| Compound | Space group | Theory | Remark | Intrinsic electrical conductivity in the a direction divided by the relaxation time at 600 K [×10¹⁸ per Ω m s] | Intrinsic electrical conductivity in the a direction divided by the relaxation time at 900 K [×10¹⁸ per Ω m s] | Undoped electrical conductivity over relaxation time along the b axis at 600 K [×10¹⁸ per Ω m s] | Undoped electrical conductivity over relaxation time along the b axis at 900 K [×10¹⁸ per Ω m s] | Relaxation-time-normalized electrical conductivity of the undoped crystal parallel to the c axis at 600 K [×10¹⁸ per Ω m s] | Relaxation-time-normalized electrical conductivity of the undoped crystal parallel to the c axis at 900 K [×10¹⁸ per Ω m s] |
|---|---|---|---|---|---|---|---|---|---|
| MgCd2ZnO4 | Imma | r²SCAN + SOC | The undoped crystal's own electrons and holes change the coefficient by 10 μV/K or more up to 10¹⁸ per cm³ at 900 K, and the second set's often at heavier doping and lower temperature too. Those values hang on the gap, and on giving electrons and holes the same relaxation time. r2SCAN usually makes a gap too narrow. HSE06 gives these bands a gap of 1.92 eV | 0.00068 | 0.031 | 0.00067 | 0.031 | 0.00072 | 0.032 |